Calculated properties

With the study of doping limits (r2SCAN, against HSE06's band edges), we obtain for Ba2Zr7O16 [R-3] an E<sub>CBM</sub> − E<sub>pin</sub> for n-type doping of 0.46 eV and a Fermi-level limit for hole doping, measured upward from the top of the valence band of 1.65 eV. With the study of doping limits (r2SCAN, against HSE06's band edges), we obtain for tetragonal AgCd<sub>2</sub>AlO<sub>4</sub> [I-42m, No. 121] an E<sub>CBM</sub> − E<sub>pin</sub> for n-type doping of -0.61 eV, a Fermi-level limit for hole doping, measured upward from the top of the valence band of 1.47 eV and a lower of the two doping limits, each measured into the gap from its band edge of -0.61 eV.